Calculated properties

We ran HSE06 on Ca2Pd2In3 (space group C2/m) and found that its calculated VBM–CBM gap is 0.00 eV.

We ran r2SCAN+rVV10+SOC on Ge2SnF8 (space group C2/m) and found that its cell volume per atom is 14.8 Å3/atom.